Computed values

formula & system & functional & remark & log₁₀ of the barrier-crossing rate (s⁻¹ per free site) from the gas phase at 25 °C and 1 Torr & log₁₀ of the barrier-crossing rate (s⁻¹ per free site) from the gas phase at 250 °C and 1 Torr & log₁₀ of the barrier-crossing rate (s⁻¹ per free site) from the gas phase at 600 °C and 1 Torr & log₁₀ of the surface reaction rate constant k (s⁻¹) from the adsorbed state at 25 °C & log₁₀ of the surface reaction rate constant k (s⁻¹) from the adsorbed state at 250 °C \\
\hline
fluorine-covered α-cristobalite SiO$_{2}$(101) at 4.9 F atoms/nm² & etch step (*O)3SiF + CF3(g) → (*O)2SiF(CF3) + *O• (CF3• breaking the Si-O back bond, from the Si side), 1.63 nm² cell & transition-state theory on rev-vdW-DF2//r2SCAN+rVV10 & r2SCAN+rVV10 missed its lab check on barriers; a lower path may exist; semilocal DFT tends to lower or remove radicals' barriers & -34.9 & -19.1 & -10.5 & -26.6 & -10.2 \\